With r²SCAN, we obtain for tetragonal RhRbP (P4/nmm) a room-temperature resistivity of 23.8 μΩ·cm.
With r²SCAN, we obtain for orthorhombic SnBeN2 (Pna21) a volume of 10.9 Å^3/atom.
Calculations on tetragonal Cd2SrSi2 (I4/mmm) with r²SCAN with the coupling to phonons yield an electronic heat capacity coefficient γ_el (r2SCAN functional) of 2.77 mJ/(mol K²).
Calculations on rock-salt ScAs (Fm-3m) with GGA-PBEsol yield a resistivity of a square wire of width 8 nm at 300 K of 47.4 μΩ·cm.
With r²SCAN, we obtain for hexagonal Na2KHSe2 (P63mc) a ρ of 2.58 g/cm³, an energy above the lowest-energy combination of other phases of 47 meV atom⁻¹ and an atomisation energy per atom of 2.73 eV atom⁻¹.
Calculations on trigonal In2CaP2 (P-3m1) with r²SCAN yield a largest principal effective mass of holes of 1.44 m_0, a splitting between the top two valence bands at the VBM of 0.34 eV, a minimum energy separation to the next conduction band for states near the CBM of 1.13 eV, a minimum VB1–VB2 splitting over states near the VBM of 0.25 eV and an average effective mass of the heavier carrier of 0.34 m_0.
Calculations on Hg2MoO4·H2O (Pbcn) with r²SCAN yield a volume of 16.0 Å^3/atom.
Calculations on trigonal Cu2YLiP2 (P-3m1) with linear response in PBEsol yield a total EPC strength of 0.14.